Computed values

r2SCAN-D4//ωB97X-D3(BJ) run on the gas-phase abstraction SiCl(CH3)3 + GeH3 → Si(CH3)3 + GeH3Cl finished: ΔH_rxn at 298 K = 81.6 kJ mol⁻¹
HSE06 on r2SCAN geometries run on amorphous Ga-Zn oxide (Ga:Zn = 1:2), Zn atom (neighbours O at 1.97, 2.02, 2.13 and 2.24 Å; H at 1.64 Å; nearest metal Zn at 2.57 Å; 1.64 Å from the defect) at interstitial H (charge -1; as H on metal; nearest metals Zn at 1.6 Å, Zn at 1.7 Å, Zn at 2.3 Å, Zn at 2.5 Å and Ga at 2.9 Å) (remark: such values missed their lab check; a learned potential made the glass; usually not the lowest form at this charge) finished: nuclear quadrupole coupling constant C_Q of ⁶⁷Zn = -14.8 MHz, electric-field-gradient (EFG) asymmetry η = 0.39
DD-PBE0 on HSE06 geometries run on h-BN (space group P63/mmc), Al on B's site next to C on B's site, at the measured lattice, charge 0, spin 1/2, about C1 symmetry, nucleus: Al with 4 N at 1.75 to 2.09 Å, part of the defect, 2.72 Å from the atom with the most spin finished: quadrupole coupling constant C_Q(²⁷Al) = 17.7 MHz, ∫(ρ↑ − ρ↓) dV over the atom's Voronoi cell = 0.023 electrons
r2SCAN run on ruthenium aluminide (space group Pm-3m), free-standing (111) slab, 0.78 nm thick,, 9 atomic planes, both outermost planes Al, [10-1] transport at 300 K, from projections onto atom-centered spheres finished: relative contribution of atomic layer 5 from the top (aluminum) to the ballistic conductance = 0.6 %
r2SCAN+rVV10 run on (0001) face of beta-Si3N4 carrying 6.0 NH2 sites and 6.0 NH sites per nm², band of the Si-N stretch of NH2 bonded to Hf and Si (the lower in wavenumber of 2 such; 2 modes per cell) at the reacting site before the step N-HfCl2(NH2)* + NH3 → N-HfCl(NH2)2* + HCl (earlier: HfCl4 binds at N-H and loses Cl as HCl, then NH3 replaces the grafted group's Cl with NH2, releasing HCl), cell area 1.5 nm² (remark: less sure, as it couples to atoms that were held) finished: share of the assigned vibration in the band = 73 %
r2SCAN+rVV10//rev-vdW-DF2 run on reaction (CH3)2NNH2* → N(CH3)2* + NH2* on Ru(0001) precovered with 1.3 dmbd per nm², 1.59 nm² cell, dmbd: 2,3-dimethylbutadiene (remark: the same calculation in rev-vdW-DF2 missed its lab check on clean surfaces' barriers) finished: activation energy from the adsorbed reactant = 0.42 eV
r2SCAN run on polar o-Hf0.5Zr0.5O2 co-doped with cation-site Sc (6.25%) and anion-site Cl (3.12%), unstressed, one Hf15Zr15Sc2O62Cl2 SQS, +P to −P along the lowest unconstrained path located, 32 f.u. switched (remark: not checked against measurements) finished: barrier height for polarization switching = 45.8 meV per formula unit
HSE06 run on MgZn3Se4 (space group P-43m), Hf on Zn's site, an ordered alloy (remark: a further charge may be stable) finished: highest stable charge state = 2 e, lowest thermodynamically stable charge state = 0.00 e